Computed values

Crystal & Space group & Theory & D$_{calc}$ [g/cm3] & avg. NN distance r$_{NN}$ [Å] & a-axis lattice constant [Å] & Lattice parameter c [Å] & Mean Mo-site bond distance (CN = 6) [Å] \\
\hline
rhombohedral Mo$_{2}$Ta$_{3}$V$_{2}$C$_{7}$ & R3m & r2SCAN & 10.56 & 2.162 & 3.087 & 52.64 & 2.188 \\